[GGA-PBEsol] grain boundary diffusion of Hf along the Σ5 (210)[001] symmetric tilt grain boundary in fcc Cu (remark: the same calculation in r2SCAN missed its lab check): energy of the segregated solute minus that at its most stable site in bulk Cu = -1.26 eV
[HSE06-D3(BJ)//r2SCAN+rVV10] bare α-quartz SiO2(0001), closed by siloxane bridges, reaction Sn(NMe2)4 → Sn(NMe2)3* + NMe2* (dissociative adsorption), surface supercell of 1.44 nm² (remark: r2SCAN+rVV10 missed its lab check on barriers; may be largely strain): transition-state energy relative to the adsorbed state = 3.37 eV, ΔETS with reactants at infinite separation as reference = 2.61 eV, maximum uphill energy along the reaction pathway, from any state to any later one = 3.37 eV
[binary-encounter-Bethe (BEB) theory on G0W0 levels//ωB97X-D3(BJ)] gaseous W(C2H4)(CO)4, name: tetracarbonyl(ethylene)tungsten (remark: not checked against measurements): σ_ion (total, electron impact, 50 eV) = 22.1 Å², σ_ion (total, electron impact, 70 eV) = 23.8 Å², σ_ion (total, electron impact, 100 eV) = 23.6 Å², σ_ion (total, electron impact, 200 eV) = 19.3 Å², σ_ion (total, electron impact, 500 eV) = 11.7 Å², σ_ion (total, electron impact, 1000 eV) = 7.17 Å²
[PBEsol + Kubo-Greenwood] Mo (Im-3m, no. 229), antimony atoms randomly occupying molybdenum lattice sites, c = 3.0/100 per lattice site, no phonons, direction-averaged: ρ0 = 23.1 μΩ cm, specific residual resistivity of the defects ρ0/c = 7.7 μΩ cm per % of sites
[PBEsol on r2SCAN geometries] Si0.5Ge0.5(100)-(2×1), with one H on each dimer atom, then modified (added HF: 3.3 per nm²), recoil ejection of F from the surface, kick along the outward normal to the F atom, which has 1 F-Si bond to the surface and is outermost, 1.22 nm² cell at 0 K (remark: not checked against measurements): unrelaxed removal energy of neutral F (all atoms fixed) = 7.00 eV
[HSE06 hybrid DFT] C on O's site near the interface of amorphous SiO2 on β-Ga2O3(-201), interface 1, 3.2 Å deep in β-Ga2O3 (remark: one site in one model; includes a wider rearrangement of the stack; an unsure charge correction; its depth differs with its charge; this method missed its lab check): (+6/+4) charge-state transition level above the valence-band edge of β-Ga2O3 = 2.07 eV
[RPBE on rescaled r2SCAN geometries] Al3Sc (Pm-3m), free-standing 2.03 nm diameter [110] nanowire, 110 atoms per repeat, as Al82Sc28 (remark: this method missed its lab check on elements' work functions): work function = 3.89 eV
[HISS] O vacancy near the interface of amorphous Al2O3 on one-layer WSe2, 4.9 Å inside amorphous Al2O3 from interface 2, site coordinated by 3 Al, Fermi level at the valence band maximum of single-layer WSe2, relative to O2 molecules (remark: one site in one model; not converged with the cell's size; a lower structure may be missing; not checked against measurements): defect formation energy in charge state +2 = 3.07 eV
[harmonic transition-state theory on RPBE//rev-vdW-DF2] decomposition of surface-bound Si2Cl6 to surface-bound SiCl2SiCl3 and Cl on Si-terminated NbSi2(10-12) bearing an Cl precoverage of 7.8 per nm², A = 1.53 nm² (remark: the surface itself rearranges; counts from the reactant's rearranged layer; only an estimate, as no saddle converged; may be too fast, as any rise to the separated fragments isn't counted): decadic logarithm of the reactive sticking coefficient at 300 °C in the absence of blocking by the layer = -40.7
[r2SCAN meta-GGA] InN:Si (P6_3mc, N_Si = 4.5×10²⁰ cm⁻³, substitutional on 1.39% of the In sublattice), periodically doped with neutral impurities, r2SCAN cell parameters from before doping, excluding SOC (remark: not checked against measurements): Fermi-surface band velocity as a fraction of the undoped band's, corrected for folding by the dopant superlattice = 0.99, unfolded spectral weight at the Fermi level = 98 %, Si character of the band at the Fermi surface = 0.3 %, pre-doping band weight on the replaced atom at EF = 0.6 %
[DFT-LDA] α-In2Se3-structured In2S3 bilayer, back to back with the fourfold sides outermost, AbBcA BaCcB → AbBcA CbAaC sliding, +2% equibiaxial strain, bottom-up stacking notation, uppercase anions (remark: not checked against measurements; the LDA lacks long-range dispersion): interlayer binding energy per unit area = 10.79 meV/Å²
[RPBE] Mn at the coincidence interface of Rh(111) with N-terminated WC-type TaN(0001), one solute atom per 1.00 nm², matched at 16:13 surface cells, rotated by 13.9°, TaN strained by 1.5% and 1.5% (remark: the same calculation in r2SCAN missed its lab check; an idealized interface, with no sites tried inside the TaN; the fracture surfaces are metastable): change in Griffith work of interfacial separation per solute atom (Rice-Wang, negative if embrittling), solute on the rhodium fracture surface = 0.46 eV
[r2SCAN meta-GGA] Hf1 N1 (Fm-3m, no. 225), vacancy-mediated migration of Ge, substitutional on the N site, paired with V_N (remark: not checked against measurements; activation energies built on it missed their lab check): 3D migration barrier = 3.59 eV, peak energy of the highest impurity–vacancy exchange step, measured from the most strongly bound impurity–vacancy pair = 3.59 eV
[GGA-PBEsol] HfSi2 (Cmcm), C49 structure, axes c < a < b, in tension along [001], other stresses relaxed (remark: not checked against measurements; in r2SCAN an instability sets in before the peak): engineering tensile strain at peak stress = 21.2 %
[r2SCAN on PBEsol geometries] W (Im-3m), randomly placed Ge atoms on W sites, 3.0 per 100 lattice sites: estimated relative weight of W states in the Fermi-level PDOS = 99 %, estimated relative weight of Ge states in the Fermi-level PDOS = 1 %
[ωB97M-V//r2SCAN+rVV10] NiCl2(10-14) with one added NiCl2 unit, reaction Ni* + 2 Cl* + 2 HBr(g) → NiBr2(g) + 2 HCl(g) at the added Ni atom (originally bonded to 4 Cl), 1.44 nm² cell (remark: r2SCAN+rVV10 missed its lab check on which materials etch): overall reaction energy, normalized per atom removed = 1.20 eV
[PBEsol on HSE06 geometries] β-Si3N4, Hg(Si), charge 0, spin 1, about Cs symmetry, nucleus: N with 2 Si at 1.65 to 1.67 Å and 1 Hg at 2.04 Å, 3.45 Å from the atom with the most spin, mean of 2 alike: ¹⁴N Fermi contact hyperfine constant = 1.43 MHz, ¹⁴N anisotropic hyperfine constant b (A∥ = a + 2b) = 2.34 MHz, CQ(¹⁴N) = -1.72 MHz, net unpaired spin inside the atomic Voronoi polyhedron = 0.103 electrons
[RPBE on r2SCAN geometries] Al1 C1 Ti2 (P63/mmc, no. 194), vacancy-mediated migration of Re, substitutional on the Al site, paired with V_Al (remark: the same calculation in r2SCAN missed its lab check): extrinsic diffusion activation energy (fixed vacancy concentration) = 0.56 eV
[binary-encounter-Bethe (BEB) theory on G0W0 levels//ωB97X-D3(BJ)] gaseous SnMe3(vinyl), name: trimethyl(vinyl)tin (remark: not checked against measurements): peak position of the electron-impact ionization cross section = 67 eV
[r2SCAN+rVV10] GeSe2 with an amorphous structure, one CH4 molecule, at the limiting aperture of a single model cell, centered 1.84 Å from the closest atom of the undeformed glass, with a nearest contact of 2.52 Å from diffusant H to network Se (remark: a learned potential made the glass; the gas only turns or shifts at the saddle; the barrier is only a lower bound for its path; a lower path may be missing): hop length d over the migration barrier = 0.0 angstrom, maximum displacement of any glass atom between the initial and final states of the hop = 0.0 angstrom, diffusion barrier of that individual hop from its less stable site, with coarser settings = 0.16 eV, activation energy for that single hop out of the deeper well (coarser computational settings) = 0.16 eV
[r2SCAN-D4/SMD//B3LYP-D4] aqueous scission of the Si-C bond in Si(OH)F2-CH2SiH3, modelling SiC or SiCO, by a pair of HF molecules, associative mechanism, 3 additional explicit waters, preformed etchant complex at 1 mol/L (remark: this method missed its lab check; the change with temperature is unreliable; B3LYP-D4 and ωB97M-V disagree, so the saddle may be misplaced): log10 of the Eyring rate constant per bond (s⁻¹) at 80 °C and 1 M preassociated etchant = -6.5
[r2SCAN+rVV10 with HSE06 band edges] 3R-MoS2 (R3m, no. 160), Ce(Mo), using elemental reference phases for the atomic chemical potentials (remark: not checked against measurements): defect formation energy E^f for a mid-gap Fermi level = 0.32 eV, thermodynamically stable charge state at EF = E_VBM + Eg/2 = -2 e
[r2SCAN meta-GGA] non-crystalline Ga-Zn oxide of metal composition Ga:Zn = 1:5, O atom (bonded to 2 Ga and 1 Zn; 3.28 Å from the defect) at an O vacancy holding one H (charge +1; as H on metal; the missing O was bonded to 1 Ga and 3 Zn; nearest metals Ga at 1.8 Å, Zn at 2.1 Å, Zn at 2.6 Å, Zn at 2.8 Å and Ga at 3.2 Å) (remark: such values missed their lab check; a learned potential made the glass; the sign means little, as η is near 1): ¹⁷O NMR quadrupolar coupling parameter C_Q = -4.86 MHz, quadrupole asymmetry parameter η = 0.95
[optB88-vdW//rev-vdW-DF2] reaction Ir(CH2CHCH2)(CO)3(g) + 1/4 O2(g) → Ir(s) + CH2CCH2(g) + 3 CO(g) + 1/2 H2O(g) (remark: this method missed its lab check, putting depositions too far uphill): ΔEel for the reaction = 1.96 eV, free energy of reaction, ΔGr, at 200 °C and a partial pressure of 1 bar for each gas = -0.52 eV, free energy of reaction, ΔGr, at 300 °C and a partial pressure of 1 bar for each gas = -0.98 eV, free energy of reaction, ΔGr, at 400 °C and a partial pressure of 1 bar for each gas = -1.44 eV
[ωB97X-D3(BJ)] transition state of the gas-phase protolysis SiCl2(CH3)(N(CH3)2) + HCl → SiCl3N(CH3)2 + CH4, singlet-state reaction: absolute value of the imaginary frequency = 485 cm^-1, length of the additional Si-H bond between the two reactants = 1.82 angstrom, Si-H MBO (additional reactant–reactant bond) = 0.17, overall charge on the first reactant's atoms by Hirshfeld (stockholder) partitioning = 0.23 e
[r2SCAN meta-GGA] V_As close to the interface of Al2O3 and As-terminated In0.5Ga0.5As(001), site 9.7 Å inside In0.5Ga0.5As from interface 1, where the upper (001) face of In0.5Ga0.5As, terminated by As, meets Al2O3, with 2 Ga and 2 In nearest neighbours (remark: one site in one model; not converged with the cell's size; the same calculation in HSE06 missed its lab check): U_eff = E(q+1) + E(q−1) − 2E(q) at q = 0 = -0.06 eV, U_eff = E(q+1) + E(q−1) − 2E(q) at q = -1 = 0.42 eV
[r2SCAN meta-GGA] non-crystalline In-Zn oxide of metal composition In:Zn = 1:2, H on metal at an O vacancy holding one H (charge -1; with two electrons trapped on metals) (remark: such values missed their lab check, which had only other elements; a learned potential made the glass; most sites may ionize in a larger cell; some sites include a lasting rearrangement of the glass; most sites are probably less stable than at charge +1): avg. absolute ²H QCC (C_Q, 24 sites) = 0.052 MHz, ²H C_Q magnitude (min. of 24 sites) = 0.029 MHz, unsigned quadrupolar coupling C_Q of the ²H nucleus, greatest value among 24 sites = 0.084 MHz, spread (1 s.d.) in the absolute value of the nuclear quadrupole coupling constant C_Q of ²H among 24 sites = 0.013 MHz, magnitude of the ²H quadrupole coupling constant C_Q (e²qQ/h), mean of 3 sites bonded to 2 In and 1 Zn = 0.040 MHz, magnitude of the ²H quadrupole coupling constant C_Q (e²qQ/h), mean of 7 sites bonded to 1 In and 1 Zn = 0.049 MHz
[r2SCAN meta-GGA] B2 Hf1 (P6/mmm, no. 191), Ag(Hf), chemical potentials bounded by the elemental phases or spontaneous vacancy formation, competing compounds not considered (remark: not checked against measurements; may not be converged with the cell's size): defect formation energy of dissolved Ag, Hf-rich chemical potentials, bulk Ag reference = 6.08 eV, defect formation energy of dissolved Ag, B-rich chemical potentials, bulk Ag reference = 2.87 eV
[rev-vdW-DF2] decomposition of adsorbed Ru(CH3)F4 to adsorbed RuF4 and adsorbed CH3 on Al/Ru-terminated RuAl(110) (remark: this method missed its lab check; the barrier may be far too high, as the top wasn't joined to the reactant; no saddle, as the path falls straight to the products): maximum energy along the proposed reaction path, relative to the adsorbed reactant = 0.42 eV
[HSE06-D3//r2SCAN+rVV10] SiH2I2 on the clean bixbyite In2O3(111) surface, coverage 0.56 per nm², reacted: split into SiH2I (on O) and I (on In), 1 I-Si bond opened (remark: not checked against measurements; other products may be lower): energy of reactive adsorption from the gas phase, negative for exothermic adsorption = -4.03 eV
[r2SCAN ΔSCF] Ga1 N1, nearest-neighbor Cd(Ga)–Si(Ga) pair, charge 0, atom: Cd with 4 N at 2.17 to 2.23 Å, part of the defect (remark: such values missed their lab check, which had only other elements): Cd 3d core-level shift with respect to Cd_Ga in the -1 charge state = 0.51 eV, initial-state contribution to the Cd 3d core-level shift relative to substitutional Cd on the Ga site in charge state -1 = 0.50 eV, Cd 3d XPS shift due to final-state effects (referenced to cadmium substituting for gallium in the -1 charge state) = 0.01 eV
[HSE06 on r2SCAN+rVV10 geometries] polar orthorhombic (Pca21) Hf0.5Zr0.5O2 with Ge on 3.12% of the cation sites and Ce on 3.12% of the cation sites, stress-free, one quasi-random Hf15Zr15GeCeO64 cell, uniform polarization reversal with the polar and spacer layers swapping roles (remark: another path to the same state is lower): theoretical VBM–CBM gap (at the transition state) = 4.26 eV